Au substituted at the Ta position in non-crystalline TaC, averaged over sites
functional: DFT (r2SCAN)
remark: not checked against measurements; a learned potential made the glass; some hops end in hardly any well; some hops differ from the host atom's; other atoms move most in some hops; some hops don't start from their lowest state; only 2 sites gave a value; sites were chosen for an easy hop of the host's atom
vacancy-hop activation energy relative to Ta self-diffusion (migration barrier difference minus binding energy): -1.92 eV

Cu substituted at the Ta position in non-crystalline Cu50Ta50, averaged over sites
functional: RPBE on r2SCAN geometries
remark: the same calculation in r2SCAN missed its lab check; a learned potential made the glass; only 2 sites gave a value; sites were chosen for an easy hop of the host's atom
vacancy-hop activation energy relative to Ta self-diffusion (migration barrier difference minus binding energy): 0.12 eV